Simulation summary

compound & symmetry & functional & volume [Å³ per atom] \\
\hline
Ti4GeC3 & P-43m & r²SCAN+rVV10 & 15.3 \\